Simulation summary

* surface reaction MoOCl$_4$_ad → MoOCl$_3$_ad + Cl_ad on Si-terminated Mo$_3$Si(110) in the presence of 14.8 coadsorbed O per nm², periodic surface cell of 1.35 square nanometres: rev-vdW-DF2 (remark: this method missed its lab check on clean surfaces' barriers; the surface itself rearranges; an adsorbed state may be short-lived; only a state on top of the layer, and a chemisorbed one may have been missed; it may split as it lands; the layer has a lower arrangement that the search missed; the layer rearranges into a higher form than its reference, and a lower one may exist) transition-state energy relative to the adsorbed reactant 0.67 eV
* the reaction Cu(P(CH3)3)(acac)* → Cu(CH3C(O)CHC(CH2)O)(P(CH3)3)* + H* on Al-terminated θ-CuAl2(001) precovered with 1.6 acac per nm², 1.83 nm² cell, acac: acetylacetonate: r²SCAN+rVV10//rev-vdW-DF2 (remark: the same calculation in rev-vdW-DF2 missed its lab check on clean surfaces' barriers; the surface itself rearranges; an adsorbed state may be short-lived; it may split as it lands) transition-state energy relative to the adsorbed reactant 1.71 eV
* bond scission in Ta(NH$_3$)I$_5$* to give TaI$_5$* and NH$_3$* on the N-terminated ε-TaN(10$\bar{1}$1) slab: r²SCAN+rVV10//rev-vdW-DF2 (remark: the same calculation in rev-vdW-DF2 missed its lab check; the path may rise further; only an estimate, as no saddle converged; a reactant or product has no intact minimum; further bonds break past the saddle) transition-state energy relative to the adsorbed reactant 0.02 eV
* the reaction MoCp2* → Mo(Cp)* + (Cp)* on Si-terminated hexagonal MoSi2(10-11): rev-vdW-DF2 (remark: this method missed its lab check; the surface itself rearranges) transition-state energy relative to the adsorbed reactant 1.17 eV
* the reaction AlH2(Cp)* → AlH2* + (Cp)* on Al/Rh-terminated RhAl(110): r²SCAN+rVV10//rev-vdW-DF2 (remark: the same calculation in rev-vdW-DF2 missed its lab check; an adsorbate's ring lies on the surface, and has nearly left its metal) transition-state energy relative to the adsorbed reactant 0.44 eV
* Al(C2H5)Cl2* → AlCl2* + C2H5* on Al-terminated Ni2Al3(10-11): RPBE//rev-vdW-DF2 transition-state energy relative to the adsorbed reactant 0.98 eV, transition-state energy referenced to the vapour-phase reactant -0.60 eV
* elementary step Ru(C$_6$H$_6$)(chd)(ads) → Ru(cyclo[CCHCHCHCHCH])(chd)(ads) + H(ads) on CO-precovered Ru(10$\bar{1}$5) (5.9 CO per nm²), 1.69 nm² cell, chd: 1,3-cyclohexadiene: optB88-vdW//rev-vdW-DF2 (remark: the same calculation in rev-vdW-DF2 missed its lab check on clean surfaces' barriers; an adsorbate's ring lies on the surface, and has nearly left its metal) transition-state energy relative to the adsorbed reactant 0.65 eV
* the reaction MoF6* → MoF5* + F* on Mo(110) precovered with 3.6 CH3 per nm², 1.12 nm² cell: r²SCAN+rVV10//rev-vdW-DF2 (remark: the same calculation in rev-vdW-DF2 missed its lab check on clean surfaces' barriers; it may split as it lands; the saddle is mainly another motion than the bond's breaking; further bonds break past the saddle) transition-state energy relative to the adsorbed reactant 0.55 eV
* dissociation of adsorbed Al(N(CH$_3$)$_2$) into adsorbed Al and adsorbed N(CH$_3$)$_2$ on the Al-terminated NiAl(100) surface: RPBE//rev-vdW-DF2 transition-state energy relative to the adsorbed reactant 0.76 eV
* SiF$_4$* → SiF$_3$* + F* on Ru/Si-terminated RuSi(110) (CsCl-type) with 14.4 Si per nm² already adsorbed, periodic surface cell of 0.97 square nanometres: RPBE//rev-vdW-DF2 transition-state energy relative to the adsorbed reactant 1.38 eV, transition-state energy referenced to the vapour-phase reactant 1.46 eV, ΔΔE_TS (covered − clean, each vs. gas phase) 0.06 eV
* CH$_3$C(CH$_2$)N* → CH$_3$CN* + CH$_2$* on Si-terminated CoSi$_2$(111) with 16.1 preadsorbed Si atoms/nm², periodic surface cell of 1.12 square nanometres: r²SCAN+rVV10//rev-vdW-DF2 (remark: the same calculation in rev-vdW-DF2 missed its lab check on clean surfaces' barriers) transition-state energy relative to the adsorbed reactant 2.04 eV, reverse reaction barrier with respect to separately adsorbed products 0.66 eV, ΔΔE_TS (covered − clean, each vs. gas phase) 0.92 eV
* Ir(hfac)(CO)$_2$* → Ir(CF$_3$C(O)CC(CF$_3$)O)(CO)$_2$* + H* step on an iridium(111) surface precovered with 15.5 zinc atoms per nm², 1.61 nm² cell, hfac: hexafluoroacetylacetonate: RPBE//rev-vdW-DF2 (remark: the reactant is unbound in this method, so this means little) transition-state energy relative to the adsorbed reactant 2.33 eV
* the reaction CH3OH* → CH3* + OH* on Rh(211) precovered with 1.7 hfac per nm², 1.78 nm² cell, hfac: hexafluoroacetylacetonate: rev-vdW-DF2 (remark: this method missed its lab check on clean surfaces' barriers; the layer has a lower arrangement that the search missed; the search may have missed a lower arrangement of the layer) transition-state energy relative to the adsorbed reactant 1.48 eV, reverse reaction barrier with respect to separately adsorbed products 2.07 eV
* SiH$_3$N(C(CH$_3$)(NCH$_3$))(CH$_3$)(ads) → SiH$_2$N(C(CH$_3$)(NCH$_3$))(CH$_3$)(ads) + H(ads) on ScSi(010) with Sc/Si termination (axes c < a < b): r²SCAN+rVV10//rev-vdW-DF2 (remark: the same calculation in rev-vdW-DF2 missed its lab check; it probably has a faster way to split) transition-state energy relative to the adsorbed reactant 0.37 eV, transition-state energy referenced to the vapour-phase reactant -2.12 eV
* surface reaction cyclo[C(CH$_2$)CHCHCHCH]* → cyclo[C(CH)CHCHCHCH]* + H* over the Si-terminated (210) facet of HfSi (axes b < c < a): r²SCAN+rVV10//rev-vdW-DF2 (remark: the same calculation in rev-vdW-DF2 missed its lab check) transition-state energy relative to the adsorbed reactant 1.18 eV, transition-state energy referenced to the vapour-phase reactant -1.45 eV
* the reaction Pt(CH3)3(Cp)* → Pt(CH3)3* + (Cp)* on Si-terminated PtSi(011) (axes b < a < c) precovered with 5.7 Cl per nm², 1.58 nm² cell: rev-vdW-DF2 (remark: this method missed its lab check on clean surfaces' barriers; the surface itself rearranges; the layer rearranges into a higher form than its reference, and a lower one may exist; DFT didn't follow the whole path) transition-state energy relative to the adsorbed reactant 1.09 eV, transition-state energy referenced to the vapour-phase reactant 0.66 eV
* cyclo[CH$_2$CH$_2$CH$_2$CH$_2$CH$_2$CH$_2$CHCH]* → cyclo[CH$_2$CH$_2$CH$_2$CHCH$_2$CH$_2$CHCH]* + H* on Pt(111): optB88-vdW//rev-vdW-DF2 (remark: the same calculation in rev-vdW-DF2 missed its lab check) transition-state energy relative to the adsorbed reactant 1.06 eV, transition-state energy referenced to the vapour-phase reactant -0.77 eV
* Ir(PF$_3$)* → Ir* + PF$_3$* step on an IrSi(011) surface (b < a < c) terminated by Si and precovered with 16.5 Si atoms per nm², periodic surface cell of 1.57 square nanometres: RPBE//rev-vdW-DF2 (remark: the surface itself rearranges; the layer rearranges into a higher form than its reference, and a lower one may exist; only an estimate, as no saddle converged) transition-state energy relative to the adsorbed reactant 1.06 eV
* the reaction Hf(CpH)Cl* → Hf(CpH)* + Cl* on Hf/N-terminated HfN(100): RPBE//rev-vdW-DF2 transition-state energy relative to the adsorbed reactant 0.89 eV
* the reaction N2* → 2 N* on Si-terminated NbSi2(10-12) precovered with 5.9 N per nm², 1.53 nm² cell: r²SCAN+rVV10//rev-vdW-DF2 (remark: the same calculation in rev-vdW-DF2 missed its lab check on clean surfaces' barriers; the surface itself rearranges; the layer rearranges into a lower form than its reference; counts from the reactant's rearranged layer) transition-state energy relative to the adsorbed reactant 0.88 eV, reverse reaction barrier with respect to separately adsorbed products 2.08 eV
* breakdown of SiI$_2$(CH$_3$)$_2$ already adsorbed on copper (111) into SiI$_2$CH$_3$* and CH$_3$*: rev-vdW-DF2 (remark: this method missed its lab check; the path may rise further; only an estimate, as no saddle converged; further bonds break past the saddle; the top lies below the separated reactants or products) transition-state energy relative to the adsorbed reactant 0.36 eV, transition-state energy referenced to the vapour-phase reactant -0.39 eV
* surface reaction TaBr$_5$_ad → TaBr$_4$_ad + Br_ad on Si-terminated TaSi$_2$(10$\bar{1}$2) in the presence of 6.5 coadsorbed I per nm², periodic surface cell of 1.53 square nanometres: r²SCAN+rVV10//rev-vdW-DF2 (remark: the same calculation in rev-vdW-DF2 missed its lab check on clean surfaces' barriers; the surface itself rearranges; an adsorbed state may be short-lived; the layer rearranges into a higher form than its reference, and a lower one may exist; the search may have missed a lower arrangement of the layer; only an estimate, as no saddle converged) transition-state energy relative to the adsorbed reactant 1.54 eV
* reaction Si2Cl6* → 2 SiCl3* on Co/Si-terminated CoSi(100) precovered with 1.3 iPr-amd per nm², 1.56 nm² cell, iPr-amd: N,N'-diisopropylacetamidinate: RPBE//rev-vdW-DF2 (remark: only an estimate, as no saddle converged; the reactant is unbound in this method, so this means little) transition-state energy relative to the adsorbed reactant 1.21 eV
* the reaction CHCC* → CH* + C2* on Si/Ti-terminated Ti5Si3(0001): rev-vdW-DF2 (remark: this method missed its lab check; the program warned about an electronic state) transition-state energy relative to the adsorbed reactant 1.44 eV